{"compound": "amorphous InGaZnO4 with a low mass density of 4.75 g cm⁻³", "system": "Zn atom (bonded to 4 O at 1.95 to 2.09 Å), pristine, quenched model 5", "method": "r2SCAN with semicore states", "remark": "such values missed their lab check; a learned potential made the glass", "electric quadrupole interaction constant C_Q(⁶⁷Zn) [MHz]": 24.2}
{"compound": "amorphous multicomponent oxide with In, Ga and Zn cations in a mole ratio of 3:1:2", "system": "Zn atom (bonded to 5 O at 1.98 to 2.42 Å), pristine, quenched model 5", "method": "LAK on r2SCAN geometries", "remark": "such values missed their lab check; a learned potential made the glass; the sign means little, as η is near 1", "electric quadrupole interaction constant C_Q(⁶⁷Zn) [MHz]": -8.0}
{"compound": "amorphous In-Ga-Zn oxide (In:Ga:Zn = 5:1:3)", "system": "Zn atom (bonded to 4 O at 1.90 to 2.02 Å), defect-free, quenched sample 3", "method": "HSE06 on r2SCAN geometries", "remark": "such values missed their lab check; a learned potential made the glass", "electric quadrupole interaction constant C_Q(⁶⁷Zn) [MHz]": 22.9}
{"compound": "amorphous multicomponent oxide with In, Ga and Zn cations in a mole ratio of 3:1:1", "system": "Zn atom (bonded to 4 O; 2.80 Å from the defect) at interstitial H (charge -1; as a hydroxyl; nearest metals Ga at 2.4 Å, Zn at 2.7 Å, Ga at 2.8 Å, Zn at 2.8 Å and Zn at 3.0 Å)", "method": "LAK on r2SCAN geometries", "remark": "such values missed their lab check; a learned potential made the glass; it may ionize in a larger cell; metals trap two of the electrons, and in HSE06 such forms are almost never as stable as charge +1; includes a lasting rearrangement of the glass", "electric quadrupole interaction constant C_Q(⁶⁷Zn) [MHz]": -26.3}